DFT results

r2SCAN meta-GGA predicts that Cu₆LaP₂ (P4/mmm, no. 123) has a n(P 3p) per atom summed over filled states of 4.0 and a centre of gravity of the occupied P 3p states with respect to the Fermi energy of -3.94 eV.

r2SCAN meta-GGA gives GeNiYb (Pnma, no. 62) an atomic volume of 17.2 Å^3/atom.

r2SCAN+rVV10 gives C₄H₁₂B₁₀O₄ (P1̄, no. 2) a n(C 2p) per atom summed over filled states of 2.4, an occupied C 2p band centre relative to the VBM of -5.47 eV, a n(H 1s) per atom summed over filled states of 0.8, an occupied H 1s band centre relative to the VBM of -2.73 eV, a n(B 2p) per atom summed over filled states of 2.2 and an occupied B 2p band centre relative to the VBM of -2.75 eV.

r2SCAN meta-GGA predicts that CuLa₂N (Cmcm, no. 63) has a Drude plasma energy ħΩ_p of 3.57 eV, a square root of the mean-square Fermi velocity of 3.95 ×10⁵ m/s, a λ × ρ_0 of 16.4 ×10⁻¹⁶ Ω m², a lowest plasma frequency ω_p of 2.34 eV, a max. plasma freq. of 4.05 eV and a ρ_0λ along the best axis of 13.0 ×10⁻¹⁶ Ω m².

r2SCAN meta-GGA predicts that Ga₂In₃Mg₃ (C2/m, no. 12) has a density of states at the Fermi level of 0.38 per eV per atom.

r2SCAN+rVV10 gives BrCaPZn (R3̄m, no. 166) a heat of formation of -1.38 eV per atom.

r2SCAN meta-GGA gives BMn₃ (I4̄, no. 82) an elastic tensor component C11 of 257 GPa, an elastic tensor component C12 of 101 GPa, an elastic tensor component C13 of 49.8 GPa, an elastic tensor component C33 of 285 GPa, an elastic tensor component C44 of 131 GPa and an elastic tensor component C66 of 145 GPa.

r2SCAN+rVV10 gives F₁₀SbTa (P1̄, no. 2) an energy separation between the two highest valence bands of 0.00 eV.

r2SCAN meta-GGA gives Y3Pd3Ga2 (Cmcm) an unscreened intraband plasma energy of 3.18 eV, a lowest of the three principal unscreened plasma energies of 2.44 eV, a lowest plasmon energy of 13.00 eV, a quasi-static Q_LSPR (−ε_1/ε_2) at 633 nm of 0.79, a fraction of incident sunlight absorbed by an opaque specimen of 36 % and a VLT (10 nm film) of 37 %.

r2SCAN+rVV10 shifted to the HSE06 gap predicts that As₂Cd₂CsK (P4mm, no. 99) has a zero-frequency electronic refractive index of 2.99, an ε_inf of 8.94, a real part of the complex refractive index at 589 nm of 3.45, a long-wavelength refractive-index anisotropy of 0.233, a 589 nm birefringence of 0.105 and a photon energy at which the direct absorption coefficient reaches 1 μm⁻¹ of 0.97 eV.

r2SCAN meta-GGA predicts that Sn₄Y₃Zn₄ (Immm, no. 71) has a Drude plasma energy ħΩ_p of 3.52 eV, a square root of the mean-square Fermi velocity of 6.16 ×10⁵ m/s, a λ × ρ_0 of 25.5 ×10⁻¹⁶ Ω m², a lowest plasma frequency ω_p of 3.13 eV, a max. plasma freq. of 3.73 eV and a ρ_0λ along the best axis of 22.9 ×10⁻¹⁶ Ω m².

r2SCAN+rVV10 shifted to the HSE06 gap predicts that Cl₅KLiSc (C2/c, no. 15) has a photon energy at which the direct absorption coefficient reaches 1 μm⁻¹ of 5.40 eV, a calculated E_onset − E_g of 0.17 eV, a photon energy at which the direct absorption coefficient reaches 10 μm⁻¹ of 5.60 eV, a direct-transition absorption coefficient α(589 nm) of 0.00 per μm and a maximum theoretical PV efficiency for a 0.5-micrometer-thick absorber (direct absorption only) of 0.0 %.

HSE06 hybrid DFT predicts that NaAg2ICl8 (P2/m) has a calculated energy gap of 1.55 eV.

r2SCAN+U+rVV10 shifted to the HSE06 gap gives Fe2PdBr8 (C2/m) a zero-frequency electronic refractive index of 2.11, an ε_inf of 4.45, a real part of the complex refractive index at 589 nm of 2.31, a long-wavelength refractive-index anisotropy of 0.212, a 589 nm birefringence of 0.294 and a photon energy at which the direct absorption coefficient reaches 1 μm⁻¹ of 2.50 eV.

HSE06 hybrid DFT predicts that Tl3CeSb2S6 (C2/m) has a calculated minimum direct energy gap of 1.39 eV.

r2SCAN+rVV10 predicts that CsYbGeTe3 (Cmcm) has an average net Bader charge per Cs atom of 0.78 e, an average net Bader charge per Yb atom of 1.55 e, an average net Bader charge per Ge atom of 0.33 e and an average net Bader charge per Te atom of -0.88 e.

r2SCAN meta-GGA predicts that AlKLi₄O₄ (P2₁/c, no. 14) has an elastic tensor component C44 of 50.4 GPa, an elastic tensor component C55 of 47.8 GPa, an elastic tensor component C66 of 48.1 GPa, an elastic tensor component C15 of -0.2 GPa, an elastic tensor component C25 of 5.7 GPa and an elastic tensor component C35 of -8.8 GPa.

r2SCAN meta-GGA gives KO₄Sb₂Tl (C2, no. 5) a hole effective mass at 14° from the c axis of 1.1 m_e, a hole effective mass along b of 4.3 m_e and an effective mass of holes at 14° to the bc-plane normal of 8.4 m_e.

r2SCAN meta-GGA gives N₆Sc₃TiZr₂ (C2/m, no. 12) a real part of the dielectric function at 633 nm of -3.5 and an Im(ε) at 633 nm of 1.9.

r2SCAN meta-GGA gives PuS₂Th (R3̄m, no. 166) a total DOS at the Fermi energy calculated with SOC of 0.64 per eV per atom.

r2SCAN+rVV10 shifted to the HSE06 gap predicts that NaGaBr₄ (sodium tetrabromogallate) (Pnma, no. 62) has a zero-frequency electronic refractive index of 1.78, an ε_inf of 3.18, a real part of the complex refractive index at 589 nm of 1.82, a long-wavelength refractive-index anisotropy of 0.015, a 589 nm birefringence of 0.015 and an Abbe value of 31.

r2SCAN meta-GGA gives Co₂ScZn (Cmcm, no. 63) an atomic volume of 13.8 Å^3/atom.

HSE06 hybrid DFT predicts that PuS₄SrTl₂ (P2/m, no. 10) has a calculated energy gap of 0.78 eV.

r2SCAN meta-GGA predicts that C₁₅Er₁₂Re₅ (P6̄2m, no. 189) has a Fermi-level DOS projected onto Er 5d orbitals (per eV per Er atom) of 0.27, a Fermi-level DOS projected onto Re 5d orbitals (per eV per Re atom) of 0.24 and a Fermi-level DOS projected onto C 2p orbitals (per eV per C atom) of 0.081.